Calculated properties

1. Hf4C3N in P4/mmm, (110) surface, 6.9 Å film: SOGGA density of states within about 0.2 eV of the Fermi level 0.184 states/eV per atom
2. AlAsInP (100) in Pmm2, film thickness 10.2 Å: PET-OMat-S (machine-learned potential) surface energy 0.63 J/m²
3. CuSiZr in Pnma, Mn atom occupying a Cu lattice site, on 1 of 8 sublattice sites: r²SCAN lattice constant a 6.527 Å, lattice constant b 3.892 Å, lattice constant c 7.276 Å, mean distance from the doped site to its 4 nearest neighbours 2.394 Å, change in volume per atom -0.173 %
4. In2GaSb3 in C2/m: GGA-PBEsol density of states within about 0.4 eV of the Fermi level 0.383 states/eV per atom, shear modulus (Hill average) 19.50 GPa, Young's modulus (Hill average) 51.22 GPa, Poisson's ratio (Hill average) 0.313, longitudinal speed of sound in a polycrystal 3.166 km/s, transverse speed of sound in a polycrystal 1.651 km/s
5. Y2Sc3In3N8 in C2/m, Pb substituting for Y, 1 in 4: r²SCAN+rVV10 substitution energy 6.76 eV
6. Pb2U (100) in Cmmm, film thickness 9.0 Å: LDA (remark: doubtful: it includes the strain energy of another functional's geometry) surface energy 0.67 J/m²
7. AcBiCd2O6 in R3, N atom occupying an O lattice site (site 1 of 2), on 1 of 18 sublattice sites: MS0 net spin moment of the cell 1 μB, largest spin moment on one atom 0.558 μB
8. AsAu2O8P in C2: N12 (remark: doubtful: it relaxed to a cell whose proportions differ from the given one's by over 8%) hole mass (harmonic mean over directions) 2.449 m_e, shear modulus (Hill average) 14.68 GPa, Young's modulus (Hill average) 37.20 GPa, highest zone-centre vibration of the computed cell 1022 cm⁻¹, energy of mixing from AuPO4 and AuAsO4 in the C2/c structure 4.614 meV/atom, Poisson's ratio (Hill average) 0.267
9. SSbTi2 in R3m: LDA density of states within about 0.4 eV of the Fermi level 0.716 states/eV per atom
10. tetragonal dichromium boride, O atom occupying a B lattice site, dopant: O, 12.5%: r²SCAN lattice constant a 5.073 Å, lattice constant c 4.305 Å, mean distance from the doped site to its 10 nearest neighbours 2.203 Å, change in volume per atom 0.015 %
11. HfTa3WC5 in I4mm: r²SCAN calculated band gap 0.00 eV
12. Zr2Al3 in Fdd2, (100) surface, 4.8 Å film: HSE calculated band gap 0.00 eV